Task: estimate the SevenNet-0 (machine-learned potential) result for TiZn2 (P-62m).
Answer: lowest zone-centre optic mode frequency (negative when imaginary) 52.25 1/cm

Q: What does DFT (r2SCAN) give for Ga₃AlN₂Sb₂ (Cm)?
A: The lowest zone-centre optic mode frequency (negative when imaginary) is 55.11 1/cm.

Q: What does DFT (LDA) give for LaAlTe₂ (Pm) (-1.2% uniaxial deformation along [001])?
A: The lowest zone-centre optic mode frequency (negative when imaginary) is 77.45 1/cm.

Q: What does hybrid DFT (HSE06) give for GdCuO₂ (P6₃/mmc) (P = 1.5 GPa)?
A: The lowest zone-centre optic mode frequency (negative when imaginary) is 29.47 1/cm.